compound; system; theory; remark; total in-plane IR intensity per cell (both components added) [km/mol]
α-cristobalite SiO2(101) with 4.9 single silanols per nm²; "band of the O-H stretch of weakly hydrogen-bonded OH bonded to Si (the higher in wavenumber of 2 such; one mode per cell) at the reacting site before the step O-HfI3* + H2S → O-HfI2(SH)* + HI (earlier: HfI4 binds at O-H and loses I as HI), 1.6 nm² cell"; GGA-PBEsol; "not checked against measurements; rough, from few k-points"; 450